Simulation summary

With DFT-r2SCAN, we obtain for a (111)-oriented tetragonal CrMo3 surface (space group P4/nmm, No. 129) a surface energy γ of 3.00 J m-2.
Calculations on SrCoMoN3 (space group Cc) with r2SCAN+rVV10 yield a volumetric mass density of 5.35 g cm⁻³, a ΔE vs. competing phases of 96 meV atom⁻¹ and an E_coh of 5.18 eV per atom.
With DFT-r2SCAN, we obtain for the (331) surface of MgFeIr2 (space group Fm-3m) a surface energy γ of 2.42 J m-2.
Calculations on monoclinic Ir3O5 (space group C2/c, No. 15) with DFT-r2SCAN yield a formation energy per atom of -0.60 eV per atom.
Calculations on HgGeBr4 (space group P21/m) (no spin) with r2SCAN+rVV10 yield a volumetric mass density of 5.29 g cm⁻³ and an E_coh of 2.38 eV per atom.
With r2SCAN+rVV10, we obtain for hexagonal BiSn2F (space group P-62c, No. 190) a volumetric mass density of 6.54 g cm⁻³, a ΔE vs. competing phases of 168 meV atom⁻¹ and an E_coh of 3.34 eV per atom.
With DFT-r2SCAN, we obtain for cubic Rh6TaSb (space group Fm-3m, No. 225) a net magnetic moment μ of 0.00 Bohr magnetons per atom.
Calculations on Sr3Cu2O4 (space group R-3m) with DFT-r2SCAN yield a net magnetic moment μ of 0.00 Bohr magnetons per atom.
With DFT-r2SCAN, we obtain for LiGaO2 (space group Pna21) a net magnetic moment μ of 0.00 Bohr magnetons per atom.
With DFT-r2SCAN, we obtain for trigonal Ga2CrV3N2 (space group P3m1, No. 156) a net magnetic moment μ of 0.00 Bohr magnetons per atom.
Calculations on orthorhombic GaGeF7 (space group Pnna, No. 52) with r2SCAN+rVV10 yield a cell volume per atom of 12.6 A^3/atom.
Calculations on V3SnC (space group Pm-3m) (double counting: fixed, bands: pbesol, kelvin: 600) with PBEsol+DMFT at 600 K with a fixed double counting, paramagnetic yield a band gap of the paramagnetic state from DMFT of 0.0 eV, a DMFT mass enhancement of 1.59, a Sommerfeld constant per formula unit calculated within DMFT of 33.0 mJ/(mol K²), a largest long-lived local moment along one axis in paramagnetic DMFT of 0.62 μ_B and a maximum DMFT instantaneous local moment √⟨m_z²⟩ of 1.96 μ_B.
With DFT-r2SCAN, we obtain for tetragonal In2TiC (space group P4/mmm, No. 123) a net magnetic moment μ of 0.00 Bohr magnetons per atom.
Calculations on orthorhombic BiAlK (space group Amm2, No. 38) with DFT-r2SCAN yield a formation energy per atom of -0.23 eV per atom.
With DFT-r2SCAN, we obtain for hexagonal Ir3NiCo2 (space group P-62m, No. 189) a net magnetic moment μ of 1.15 Bohr magnetons per atom.
With DFT-r2SCAN, we obtain for monoclinic SZO (SrZrO3) (space group C2/c, No. 15) a formation energy per atom of -3.36 eV per atom. As measured, SrZrO3 (Pnma) has a formation enthalpy of -1767.3 kJ/mol (298 K).
Calculations on tetragonal VAl2O4 (space group I-42d, No. 122) (gap: HSE06, wavelength: 589, thickness: 500) with r2SCAN with independent particles and HSE06's gap, at 589 nm yield a n at 589 nm (for ħω < direct Eg) of 1.97 and a refractive-index anisotropy Δn at 589 nm (when below the direct energy gap) of 0.017.
Calculations on rhombohedral WMn3O6 (space group R3, No. 146) with r2SCAN+U yield a compression modulus of 144 GPa.
Calculations on tetragonal WVSi2 (space group I4mm, No. 107) with DFT-r2SCAN yield a volumetric mass density of 7.84 g cm⁻³, a ΔE vs. competing phases of 346 meV atom⁻¹, an E_coh of 5.58 eV per atom and an electronic density of states at the Fermi level N(EF) of 0.63 per eV per atom.
With r2SCAN+rVV10, we obtain for PdIn2GeTe5 (space group P21) a ΔE vs. competing phases of 57 meV atom⁻¹ and an electronic density of states at the Fermi level N(EF) of 0.14 per eV per atom.
Calculations on cubic AgMn8La20C12Sb7 (space group Fm-3m, No. 225) (double counting: fixed, bands: pbesol, kelvin: 600) with PBEsol+DMFT at 600 K with a fixed double counting yield a DMFT magnetic-ion character of the band-edge states (lesser of the two edge values, 0 if there is no gap or a broad band defines it) of 0.00 %.
Calculations on orthorhombic Sc3BiTe6 (space group Pmc21, No. 26) with r2SCAN+rVV10 yield a volumetric mass density of 5.81 g cm⁻³, a ΔE vs. competing phases of 9 meV atom⁻¹ and an E_coh of 4.16 eV per atom.
Calculations on Cu4WO5 (space group I4) with DFT-r2SCAN yield a cell volume per atom of 13.0 A^3/atom.
Calculations on tetragonal Co2Fe3 (space group I4/mmm, No. 139) with DFT-r2SCAN yield a largest atomic magnetic moment of 3.08 μ_B, a μ0M of 2.50 T, a magnitude of the spin polarisation P at the Fermi energy of 21 % and an energy of the lowest non-ferromagnetic order relative to the ferromagnetic state of 181 meV per magnetic atom. In the lab, Co2Fe3 (Im-3m) shows a saturation magnetisation of 2.45 T (film, electrodeposited with 3 g/L reducer additive, unannealed, under 0.8% boron, VSM).
Calculations on monoclinic CuAuO4Se (space group P21/c, No. 14) with r2SCAN+rVV10 (remark: the magnetic order is undecided) yield a largest atomic magnetic moment of 0.65 μ_B, a μ0M of 0.00 T and an energy of the lowest non-ferromagnetic order relative to the ferromagnetic state of -8 meV per magnetic atom.
With a test of r2SCAN+U's magnetic order (no splitting calculated), we obtain for triclinic FeMnF6 (space group P1, No. 1) an average altermagnetic spin splitting (HSE06) of 0.000 eV.
Calculations on cubic Nb2Gd2O7 (space group Fd-3m, No. 227) with DFT-r2SCAN (remark: the magnetic order is undecided) yield a largest atomic magnetic moment of 6.84 μ_B, a μ0M of 0.00 T and a magnitude of the spin polarisation P at the Fermi energy of 0.00 %.
With HSE06, with r2SCAN's spin-orbit correction, we obtain for rhombohedral InSiTe3 (space group R-3, No. 148) (light: sun, lifetime: 1, gap: HSE06, bands: semilocal) a calculated energy gap of the cell's light-absorbing material of 1.15 eV.
With r2SCAN+rVV10, we obtain for monoclinic Y5GeSe5 (space group C2/m, No. 12) a compression modulus of 67 GPa.
With DFT-HSE06, we obtain for pseudobrookite-type trititanium pentoxide a largest atomic magnetic moment of 0.69 μ_B, a μ0M of 0.00 T and an energy of the lowest non-ferromagnetic order relative to the ferromagnetic state of -9 meV per magnetic atom.
With DFT-r2SCAN, we obtain for tetragonal Ga8PdMn3 (space group P4/mmm, No. 123) a compression modulus of 86 GPa.
Calculations on PrH3 (space group C2/m) with DFT-r2SCAN yield a volumetric mass density of 5.76 g cm⁻³. In experiments on PrH3 (amorphous), the density is 5.5 g/cm³.